compound  case  method  remark  result
a-HfO$_{2}$ (6.7 OH/nm²)  tetrakis(dimethylamido)hafnium adsorbed on a full inhibitor layer of trichloro(propyl)silane (bound by Si(nPr)Cl3 + H* → SiC3H7Cl2* + HCl; 2.5 per nm²), less one molecule per cell,, 1.19 nm² cell, gas at 10 Pa  transition-state theory on HSE06-D3(BJ)//r2SCAN+rVV10  not checked against measurements; one patch of a glass that a learned potential made; with estimated vibrations  base-10 logarithm of the equilibrium fractional coverage of the intact adsorbate at 250 °C, without reactions -5.1
Ga-doped polar orthorhombic Hf$_{0.5}$Zr$_{0.5}$O$_{2}$ (Pca2₁) with Ga on 12.5% of cation sites and charge-compensating vacancies on 3.12% of O sites  (111) film at +2% biaxial strain, one quasi-random Hf14Zr14Ga4O62 cell, single domain, axis 1 the long one and 3 along the polarization as counted from fluorite  LDA  not checked against measurements; the polar phase is strongly distorted  elastic modulus C44 60 GPa; elastic modulus C55 48 GPa; elastic modulus C66 61 GPa
ytterbium-doped zinc blende AlN, 4.17 at.% on the cation sublattice  stress-free, one quasi-random Al46Yb2N48 cell  HSE06 on r2SCAN+rVV10 geometries  not checked against measurements  energy relative to the wurtzite phase 59.4 meV per formula unit
MgCl2(10-14)  reaction Mg* + DME(g) → Mg(DME)* (DME = 1,2-dimethoxyethane) at a top Mg atom (originally bonded to 5 Cl), 1.56 nm² cell  HSE06-D3(BJ)//r2SCAN+rVV10  not checked against measurements  energy change on ligand uptake -1.28 eV
a-SiO$_{2}$ (4.1 OH/nm²)  N atom (bonded to 2 C and Al) of intact adsorbed Al(NMe2)3, coverage 0.69 per nm²  HSE06 ΔSCF on r2SCAN+rVV10 geometries  not checked against measurements; one small patch, and a learned potential made the glass; the surface is metastable, as it has a lower form; at best metastable, as a reacted form is lower  N 1s core-level shift (CLS) with respect to nitrogen bonded to 2 C and one Al in the free tris(dimethylamido)aluminium molecule -0.10 eV
amorphous indium gallium zinc oxide (In:Ga:Zn = 2:3:1 in atomic ratio) with interstitial hydrogen  174-atom sample no. 8  r2SCAN + transition-state theory  a learned potential made the glass; the activation energy is too high, to judge by measurements  activation energy of diffusion for the defect in the +1 charge state, 100–400 °C 1.17 eV; log10 of the diffusion pre-exponential factor D$_{0}$ in cm²/s, charge state +1, 100 to 400 °C -1.9
GaF3(01-12) at its fivefold site  reaction Ga* + 3 F* + 2 Ga(NMe2)3(g) → Ga vacancy + 3 GaF(NMe2)2(g) at a top Ga atom (originally bonded to 5 F), 2.01 nm² cell  rev-vdW-DF2//r2SCAN+rVV10  r2SCAN+rVV10 missed its lab check on which materials etch  net reaction energy per atom removed 3.03 eV
amorphous InGaZnO_x (In/Ga/Zn molar ratio 3/1/1)  In atom (bonded to 4 O; 3.79 Å from the defect) at interstitial H (charge -1; as a hydroxyl; nearest metals In at 2.6 Å, In at 2.6 Å, In at 3.2 Å, Ga at 3.3 Å and Zn at 3.7 Å)  LAK on r2SCAN geometries  such values missed their lab check, which had only other elements; a learned potential made the glass; metals trap two of the electrons, and in HSE06 such forms are almost never as stable as charge +1  C_Q(¹¹⁵In) 197 MHz